When ZnNiO<sub>2</sub> (space group #166) is calculated with hybrid DFT (HSE06), the largest atomic moment is 1.70 μB, the magnetisation is 0.00 T and the lead of parallel spins over the best other order is -5 meV per magnetic atom.
When Ca3SbN (space group Cmcm) is calculated with DFT (r2SCAN) (remark: the magnetic order is undecided), the largest atomic moment is 0.07 μB, the magnetisation is 0.05 T and the size of the spin polarisation at Fermi level is 77 %.
When Ta<sub>14</sub>Te<sub>7</sub>Se<sub>19</sub> (space group #146) is calculated with r2SCAN+rVV10, the largest atomic moment is 0.33 μB, the magnetisation is 0.00 T, the size of the spin polarisation at Fermi level is 13 % and the lead of parallel spins over the best other order is -8.4 meV per magnetic atom.
When TiB<sub>3</sub>O<sub>6</sub> (space group #12) is calculated with DFT (r2SCAN), the largest atomic moment is 0.43 μB and the magnetisation is 0.00 T.
When NdCoSi (space group #129) is calculated with r2SCAN+rVV10 (remark: 4f moments left out), the largest atomic moment is 0.86 μB, the magnetisation is 0.00 T, the size of the spin polarisation at Fermi level is 0.00 % and the lead of parallel spins over the best other order is -10 meV per magnetic atom.
When Co<sub>8</sub>Ga<sub>7</sub>Ge<sub>5</sub> (space group #1) is calculated with DFT (r2SCAN) (remark: the magnetic order is undecided), the largest atomic moment is 0.30 μB, the magnetisation is 0.04 T, the size of the spin polarisation at Fermi level is 34 % and the lead of parallel spins over the best other order is 1 meV per magnetic atom.
We ran DFT (r2SCAN) on ScCoC (space group P42/mmc) and found that its largest atomic moment is 1.24 μB, its magnetisation is 0.00 T, its size of the spin polarisation at Fermi level is 0.00 % and its lead of parallel spins over the best other order is -46 meV per magnetic atom.
We ran DFT (r2SCAN) on Co2Ni2Pt5 (space group C2/m) (remark: the magnetic order is undecided) and found that its largest atomic moment is 2.22 μB, its magnetisation is 0.00 T, its size of the spin polarisation at Fermi level is 0.00 % and its lead of parallel spins over the best other order is -1 meV per magnetic atom.
We ran r2SCAN+U on TiNbO3 (space group R-3) (remark: the magnetic order is undecided) and found that its largest atomic moment is 0.33 μB, its magnetisation is 0.00 T and its lead of parallel spins over the best other order is -3 meV per magnetic atom.
We ran r2SCAN+U on WSiO<sub>4</sub> (space group #63) and found that its largest atomic moment is 0.90 μB, its magnetisation is 0.00 T and its lead of parallel spins over the best other order is -53 meV per magnetic atom.
We ran DFT (r2SCAN) on Ba<sub>4</sub>Sc<sub>3</sub>NpO<sub>12</sub> (space group #229) (remark: the magnetic order is undecided) and found that its largest atomic moment is 0.89 μB, its magnetisation is 0.07 T and its lead of parallel spins over the best other order is 3 meV per magnetic atom.
When NaCu<sub>3</sub>O<sub>4</sub> (space group #223) is calculated with r2SCAN+U+rVV10, the largest atomic moment is 0.44 μB, the magnetisation is 0.00 T, the size of the spin polarisation at Fermi level is 0.00 % and the lead of parallel spins over the best other order is -24.9 meV per magnetic atom.